Task: estimate the DFT-r2SCAN result for stannite-type Cu₂HgSiTe₄.
Answer: calculated E_g 0.30 eV

Task: estimate the GW (G0W0@HSE06) result for Ag2SnTe2Se (space group Cmc21) (start: HSE06).
Answer: calculated E_g 0.66 eV

Task: estimate the r²SCANh result for RaPb₇Zr₄Ti₄O₂₄ (space group No. 42).
Answer: calculated E_g 3.31 eV

Q: What does an optimally tuned hybrid with spin-orbit coupling give for PbTi4(PO4)6 (space group R-3)?
A: The calculated E_g is 5.61 eV.

Q: What does DFT-HSE06 give for NaC₃ON₃ (space group No. 61)?
A: The calculated E_g is 3.70 eV.

Task: estimate the DFT-r2SCAN result for Y5Ga2Sb2 (space group Cmce).
Answer: calculated E_g 0.00 eV

Task: estimate the DFT-r2SCAN result for La₆Pd₁₃Zn₄ (space group No. 229).
Answer: calculated E_g 0.00 eV

Q: What does DFT-HSE06 give for BaGeTeO6 (space group P312)?
A: The calculated E_g is 5.07 eV.

Q: What does HSE06+D3 give for CuGa₃As₂Te₂ (space group No. 42)?
A: The calculated E_g is 1.20 eV.

Task: estimate the DFT-HSE06 result for Ca₇Ce₈Re₈CuH₄₈ (space group No. 160).
Answer: calculated E_g 0.57 eV

Task: estimate the r²SCAN+rVV10 result for SbAsSe₃ (space group No. 62).
Answer: calculated E_g 0.66 eV

Task: estimate the r²SCAN+rVV10 result for Hf₂In₅ (space group No. 127).
Answer: calculated E_g 0.00 eV

Task: estimate the DFT-HSE06 result for CdIn4As4Se (space group Cm).
Answer: calculated E_g 0.51 eV

Q: What does DFT-HSE06 give for La₂O₂(O₂) (space group No. 12)?
A: The calculated E_g is 5.28 eV.

Task: estimate the DFT-PBEsol result for chalcopyrite magnesium germanium arsenide.
Answer: calculated E_g 0.69 eV

Task: estimate the DD-r²SCANH with spin-orbit coupling result for Ca₈PbZn₇O₁₆ (space group No. 8).
Answer: calculated E_g 3.47 eV